## the 180° domain wall on (10-10) in wurtzite ZnO, the zigzag inversion boundary IDB*, at -2% biaxial strain across the polar axis
HSE06 on r²SCAN+rVV10 geometries results
remark: not checked against measurements
wall energy: 160.5 mJ/m²
barrier for the whole wall to move one step: 297.4 mJ/m²

## the 180° domain wall on (010) in polar orthorhombic (Pca21) HfO2, with the tetragonal pattern kept and the polar layers in register, at +2% biaxial strain across the polar axis
r²SCAN+rVV10 results
remark: not checked against measurements
wall energy: 275.4 mJ/m²
barrier for the whole wall to move one step (with oxygen staying in its cation tetrahedron): 145.4 mJ/m²
field that removes the barrier for the whole wall to move at 0 K (with oxygen staying in its cation tetrahedron): 9.8 MV/cm
change in polarization across the wall (with oxygen staying in its cation tetrahedron): 93.4 μC/cm²
expansion across the wall: 16 pm

## 180-degree domain wall lying in (010) in ferroelectric Pca21 ZrO2, with the tetragonal pattern kept and the polar layers in register, strained across the polar axis by +1.5% along a and 0% along b
r²SCAN+rVV10 results
remark: not checked against measurements
wall energy: 303.5 mJ/m²
barrier for the whole wall to move one step (with oxygen staying in its cation tetrahedron): 19.1 mJ/m²
field that removes the barrier for the whole wall to move at 0 K (with oxygen staying in its cation tetrahedron): 1.6 MV/cm
change in polarization across the wall (with oxygen staying in its cation tetrahedron): 101.4 μC/cm²
expansion across the wall: 10 pm

## 180° domain wall parallel to (31-40) in AlN (wurtzite, P6_3mc), an IDB* with a kink every 3½ cells, whose step moves those kinks, at +5% biaxial strain across the polar axis
DFT (r2SCAN) results
remark: not checked against measurements
wall energy: 209.4 mJ/m²
barrier for the whole wall to move one step: 84.2 mJ/m²
change in polarization across the wall: 223.0 μC/cm²